monoclinic RbKS$_5$ (Cm), at a pressure of 1.5 GPa by DFT (PBEsol) -> static dielectric constant 6.4
trigonal Hf$_2$N$_2$Se (P$\bar{3}$m1) by DFT-LDA -> static dielectric constant 23.4
orthorhombic Be$_2$C$_3$ (Pnnm), +3.6% [010] uniaxial strain, lateral dimensions fixed by DFT (PBEsol) -> static dielectric constant 14.1
tetragonal CdSnZn$_2$Te$_4$ (I$\bar{4}$) by DFT (PBEsol) -> static dielectric constant 15.6
monoclinic ZrO2 (P21/c) by DFT (PBEsol) -> static dielectric constant 20.5; vs experiment: static permittivity 25 (monoclinic)
hexagonal MoW$_3$N$_8$ (P$\bar{6}$m2) by r2SCAN meta-GGA -> static dielectric constant 13.7
monoclinic PbSnSSe (Cm) by r2SCAN meta-GGA (remark: doubtful) -> static dielectric constant 34.9
SrPbSn2O6 (R3), +1.6% uniaxial strain along [0001], other dimensions held by DFT (PBEsol) -> static dielectric constant 14.8
monoclinic RbHS (P2$_1$/m) by DFT (PBEsol) -> static dielectric constant 7.0
orthorhombic Rb$_2$K$_3$AgO$_2$Te (Pmm2), +3% equibiaxial strain in (100), other strain components zero by r2SCAN meta-GGA -> static dielectric constant 8.2
monoclinic Na$_2$Ag$_2$ThS$_4$ (C2/m) by r2SCAN meta-GGA -> static dielectric constant 16.1
orthorhombic SiGeN$_2$ (Pmn2$_1$) by r2SCAN+D3(BJ) -> static dielectric constant 8.7
tetragonal NaHg$_2$GaS$_4$ (I$\bar{4}$2m) by DFT (PBEsol) (remark: doubtful) -> static dielectric constant 14.4
NiAs-type MgTe, +1.5% equibiaxial strain in (0001), other strain components zero by r2SCAN meta-GGA -> static dielectric constant 20.4; vs experiment: unstrained MgTe (β, wurtzite, P63mc): static permittivity 6.1
rhombohedral HgBe$_3$S$_3$Se (R3m), +2% [11$\bar{2}$0] uniaxial strain, lateral dimensions fixed by r2SCAN meta-GGA -> static dielectric constant 10.6
Ga2Se3 (I41md) by r2SCAN meta-GGA -> static dielectric constant 8.0
rhombohedral BaNiF$_6$ (R$\bar{3}$m), +1% axial strain in the [1$\bar{1}$00] direction by DFT (PBEsol) -> static dielectric constant 9.6
rhombohedral Ag$_3$TaSSe$_3$ (R3m) by DFT (PBEsol) -> static dielectric constant 5.9
cubic Ba$_2$SrSO$_6$ (Fm$\bar{3}$m), at a pressure of 3 GPa by r2SCAN meta-GGA -> static dielectric constant 14.3
rhombohedral Ca$_3$MgC$_4$N$_8$ (R$\bar{3}$m) by DFT (PBEsol) -> static dielectric constant 8.5
tetragonal Mg$_2$AgAlTe$_4$ (I$\bar{4}$2m) by DFT (PBEsol) -> static dielectric constant 9.1
monoclinic PbZn$_2$SeTe$_2$ (Cm) by DFT (PBEsol) -> static dielectric constant 13.1
Ca2Br7Cl (P1) by DFT (PBEsol) -> static dielectric constant 15.3
tetragonal Li$_3$InAl$_2$S$_6$ (I$\bar{4}$) by r2SCAN meta-GGA -> static dielectric constant 6.9
CsGaSe2 (C2/c), at 0.5 GPa by DFT (PBEsol) -> static dielectric constant 8.8
monoclinic YInGaAlN$_4$ (Pm) by DFT (PBEsol) -> static dielectric constant 12.2
Li5HF4 (R-3m), +1% biaxial strain in the (0001) plane by DFT (PBEsol) -> static dielectric constant 10.4
SnGe2SiO8 (P-4) by r2SCAN meta-GGA -> static dielectric constant 5.4
monoclinic CsHBrI (Pm) by DFT-LDA -> static dielectric constant 7.0
orthorhombic KAgCu$_2$Br$_4$ (I222) by DFT (PBEsol) -> static dielectric constant 8.2
MgIn2SeSTe2 (P1) by r2SCAN meta-GGA -> static dielectric constant 9.6
trigonal BaMgO$_2$ (P3$_1$21) by r2SCAN+D3(BJ) -> static dielectric constant 11.8